Computed values

According to r2SCAN+U, B$_{2}$MgNi$_{2}$O$_{6}$ in #34 has a largest atomic magnetic moment of 1.72 Bohr magnetons, a saturation magnetisation μ_0M_s of 0.00 T and an E(lowest non-FM order) − E(FM) of -2 meV per magnetic atom.

According to PBE0, cesium hexafluorotitanate in #225 has a calculated minimum direct energy gap of 8.22 eV, a D$_{calc}$ of 3.67 g/cm³ and a signed distance to the hull of all other phases (positive above) of -45 meV/atom. When Cs2TiF6 (P-3m1) is measured, the density is 4.1 g/cm³.

According to r2SCAN, MnSbSc in #129 has a ΔH$_{f}$ of -0.67 eV atom⁻¹.

According to r2SCAN+U, F$_{7}$GaLiMn in #5 has a D$_{calc}$ of 4.00 g/cm³ and a signed distance to the hull of all other phases (positive above) of 25 meV/atom.

According to HSE06, ZnAl2Se2S2 in C2 has a magnetization M of 0.00 μB/atom.

At the r2SCAN level, C$_{2}$GdRu$_{6}$U in #225 shows a D$_{calc}$ of 12.00 g/cm³, a cohesive energy E$_{c}$ of 6.46 eV atom⁻¹ and a density of states at the Fermi energy of 0.66 per eV per atom.

At the r2SCAN+U level, CeLuPaO6 in Cmcm shows a magnetization M of 0.00 μB/atom.

At the HSE06 level, BiFSe$_{2}$Sr in #129 shows a calculated energy band gap of 1.00 eV.

According to PBE, Y2Mo3Al in P63/mmc has a ΔH$_{f}$ of -0.08 eV atom⁻¹.

At the PBE+U level, NiB2O4 in C2/c shows a D$_{calc}$ of 4.29 g/cm³.

According to r2SCAN+U+rVV10, Mo3O3Cl11 in P1 has a D$_{calc}$ of 2.94 g/cm³ and a signed distance to the hull of all other phases (positive above) of 59 meV/atom.

According to r2SCAN, Tl3VO4 in P63mc has a magnetization M of 0.00 μB/atom.

According to r2SCAN, zinc aluminum telluride in #121 has a calculated energy band gap of 1.93 eV.

According to r2SCAN, GePtSc in #62 has a D$_{calc}$ of 9.97 g/cm³, a cohesive energy E$_{c}$ of 5.68 eV atom⁻¹ and a density of states at the Fermi energy of 0.366 per eV per atom.

According to r2SCAN, Ag$_{2}$BaSr$_{2}$ in #65 has a V/N of 38.6 Å3/atom.

At the r2SCAN level, Bi$_{3}$PtRhSb in #8 shows a D$_{calc}$ of 11.45 g/cm³, a signed distance to the hull of all other phases (positive above) of 117 meV/atom, a cohesive energy E$_{c}$ of 3.63 eV atom⁻¹ and a density of states at the Fermi energy of 0.52 per eV per atom.

At the r2SCAN level, LiCo3Ge2 in P6/mmm shows a ΔH$_{f}$ of 0.06 eV atom⁻¹.

At the r2SCAN level, iron(III) selenide in #12 shows a calculated minimum direct energy gap of 0.73 eV.

At the PBE level, Ga$_{2}$Hf in #141 shows a calculated energy band gap of 0.00 eV.

At the r2SCAN level, C7N in R-3m shows a ΔH$_{f}$ of 0.12 eV atom⁻¹.

According to r2SCAN+rVV10, γ-manganese(II) sulfide in #186 has a D$_{calc}$ of 3.43 g/cm³, a signed distance to the hull of all other phases (positive above) of -62 meV/atom and a cohesive energy E$_{c}$ of 4.37 eV atom⁻¹. As measured, MnS (P63mc) has a density of 3.248 g/cm³ (wurtzite). As measured, MnS (Fm-3m) has a cohesive energy of 4.03 eV per atom.

According to r2SCANh, F$_{8}$V$_{3}$ in #12 has a ΔH$_{f}$ of -3.39 eV atom⁻¹.

According to PBE, cesium hexachloroniobate(V) in #225 has a D$_{calc}$ of 1.76 g/cm³, a signed distance to the hull of all other phases (positive above) of 37 meV/atom and a cohesive energy E$_{c}$ of 3.57 eV atom⁻¹.

At the PBE level, Cs2MgTiS4 in Fddd shows a ΔH$_{f}$ of -1.43 eV atom⁻¹.